Calculated properties

[harmonic transition-state theory on optB88-vdW//rev-vdW-DF2] Si3H8* → SiH3SiHSiH3* + H* on Si-terminated TiSi(210) (b < c < a) (remark: the same calculation in rev-vdW-DF2 missed its lab check on barriers; it probably has a faster way to split): log10 of the backward rate constant in s⁻¹ (300 °C, per site at unit coverages) = 7.1, log10 of the reaction probability per collision from the gas (300 °C) = 0.0
[RPBE//rev-vdW-DF2] surface step CHCHC(O)CHC* + O* → CCHC(O)CHC* + OH* on the (0001) face of ruthenium: activation barrier from the separately adsorbed reactants = 1.48 eV
[HSE06-D3//r²SCAN+rVV10] EtNH2 adsorbed on Si0.5Ge0.5(100)-(2×1), with one H on each dimer atom, molecular adsorbate, areal density 0.82 nm⁻² (remark: not checked against measurements; one random arrangement of the alloy): adsorption energy (negative if bound) = -0.37 eV
[rev-vdW-DF2 with HSE06 band edges] β-trisilicon tetranitride, Au_i defect, using elemental reference phases for the atomic chemical potentials (remark: a lower state may be missing; not checked against measurements): formation energy with Fermi level in mid gap = 4.25 eV, most stable charge with Fermi level in mid gap = 1 e
[ωB97M-V/C-PCM//B3LYP-D4 with no outer waters] anation of [MoF4(H2O)2]⁻ by F⁻ to [MoF5(H2O)]²⁻ in aqueous media (leaving group H2O) (remark: the same calculation in ωB97M-V/SMD missed its lab check): log10 of the binding constant at 25 °C = 10.9
[r²SCAN+rVV10] bare siloxane-terminated α-quartz SiO2(0001), reaction MeOH → OMe* + H* (dissociative adsorption), simulation box cross-sectional area: 1.44 nm2 (remark: the saddle covers only part of the step; the saddle may be that of another motion; charges from the smooth valence density): total Bader charge of the atoms that came from the gas (at the transition state) = -0.09 e
[scalar-relativistic Hartree-Fock] pair of neutral Cl and Ru atoms in vacuum, lowest electronic state found, head-on collision, vs. center-of-mass energy (remark: not checked against measurements): distance of closest approach (at 1 eV) = 1.816 Å, distance of closest approach (at 3 eV) = 1.721 Å, distance of closest approach (at 10 eV) = 1.531 Å, distance of closest approach (at 30 eV) = 1.295 Å, distance of closest approach (at 100 eV) = 1.021 Å, distance of closest approach (at 300 eV) = 0.797 Å
[PBEsol] aluminum(III) oxide (Al2O3) (R-3c), corundum prototype, stretched to equal strain along both in-plane axes of (0001), perpendicular strain optimized: mean in-plane true stress (at 12% biaxial strain) = 44.6 GPa, mean in-plane true stress (at 14% biaxial strain) = 48.2 GPa